Computed values

formula & case & theory & remark & ⁶⁷Zn Fermi contact coupling constant [MHz] & ⁶⁷Zn hyperfine coupling Axx (smallest-magnitude principal value) [MHz] & ⁶⁷Zn hyperfine principal value (intermediate in magnitude) [MHz] & ⁶⁷Zn HFC tensor principal value of greatest magnitude [MHz] \\
\hline
amorphous ternary oxide containing gallium and zinc in a mole ratio of 1 to 5 & Zn atom (neighbours O at 1.93, 1.98, 2.01 and 2.09 Å; nearest metal Zn at 2.76 Å; 2.12 Å from the defect) at an O vacancy holding one H (charge 0; as H on metal; the missing O was bonded to 4 Zn; nearest metals Zn at 1.8 Å, Zn at 1.9 Å, Zn at 2.1 Å, Zn at 2.4 Å and Zn at 3.6 Å) & LAK on r2SCAN geometries & not checked against measurements; a learned potential made the glass; the isotropic part lacks core polarization; this form is never the stable one in HSE06 & 13.5 & 12.5 & 13.0 & 15.0 \\
amorphous ternary oxide containing gallium and zinc in a mole ratio of 2 to 1 & Zn atom (neighbours O at 1.86, 1.88 and 1.91 Å; nearest metal Ga at 3.10 Å; 2.3 Å from the defect) at an O vacancy (charge +1; the missing O was bonded to 2 Ga and 1 Zn; nearest metals Ga at 1.7 Å, Zn at 2.3 Å, Ga at 3.1 Å, Ga at 3.3 Å and Ga at 3.4 Å) & r2SCAN & not checked against measurements; a learned potential made the glass; it may ionize in a larger cell; the isotropic part lacks core polarization; this form is never the stable one in HSE06 & 13.0 & 10.9 & 12.1 & 15.9 \\
a-InGaZnO₄ (low density, 4.75 g/cc) & Zn atom (neighbours O at 2.05, 2.06, 2.07, 2.08 and 2.17 Å; nearest metal Ga at 2.82 Å; 3.05 Å from the defect) at an O vacancy with one H 3.6 Å away (charge 0; as H on metal; the missing O was bonded to 1 In, 2 Ga and 1 Zn; the metals nearest to the vacant site are Ga at 1.8 Å, Zn at 2.7 Å, Ga at 3.0 Å, Ga at 3.4 Å and Ga at 3.7 Å) & LAK on r2SCAN geometries & not checked against measurements; a learned potential made the glass; the isotropic part lacks core polarization; this form is never the stable one in HSE06 & 8.5 & 7.8 & 8.3 & 9.5 \\
amorphous ternary oxide containing gallium and zinc in a mole ratio of 1 to 2 & Zn atom (neighbours O at 1.94, 1.97, 1.99 and 2.02 Å; nearest metal Zn at 2.72 Å; 4.17 Å from the defect) at an O vacancy with one H 2.1 Å away (charge 0; as H on metal; the missing O was bonded to 1 Ga and 3 Zn; the metals nearest to the vacant site are Ga at 1.7 Å, Zn at 2.1 Å, Zn at 2.4 Å, Zn at 2.4 Å and Zn at 3.3 Å) & r2SCAN & not checked against measurements; a learned potential made the glass; it may ionize in a larger cell; the isotropic part lacks core polarization; this form is never the stable one in HSE06 & 28.6 & 27.5 & 27.9 & 30.3 \\
amorphous ternary oxide containing gallium and zinc in a mole ratio of 1 to 1 & Zn atom (neighbours O at 1.88, 1.98 and 2.27 Å; nearest metal Zn at 2.66 Å; 2.97 Å from the defect) with the most spin in its sphere at an O vacancy holding one H (charge 0; as H on metal; the missing O was bonded to 1 Ga and 3 Zn; nearest metals Zn at 1.9 Å, Zn at 2.1 Å, Ga at 2.1 Å, Zn at 3.0 Å and Ga at 3.3 Å) & LAK on r2SCAN geometries & not checked against measurements; a learned potential made the glass; the structure isn't a minimum in HSE06; it may ionize in a larger cell; the isotropic part lacks core polarization; this form is never the stable one in HSE06 & 619 & 609 & 610 & 636 \\